First-principles data

Task: estimate the r2SCAN+U result for MnFe2Sb2(PO4)6 in R-3.
Answer: net magnetic moment μ 0.14 μB per atom

Task: estimate the DFT (r2SCAN) result for Hf2CN in R-3m.
Answer: net magnetic moment μ 0.00 μB per atom